Simulation summary

Calculations on monoclinic AgMnO2 (silver manganese oxide) (C2/m) (-1% biaxial strain in the (100) plane) with DFT-LDA (remark: not the ground state) yield an average DOS within approximately ±0.2 eV of the Fermi level of 0.235 states/eV per atom, an avg. Fermi velocity vF of 2.010 10⁵ m/s, a spin polarisation of the electronic states near the Fermi level of -4.00 % and a highest spin magnetic moment among all atomic sites of 3.514 Bohr magnetons. With r²SCAN+rVV10, we obtain for hexagonal TiPdP (titanium palladium phosphide) (P-62m) an average DOS within approximately ±0.2 eV of the Fermi level of 0.801 states/eV per atom.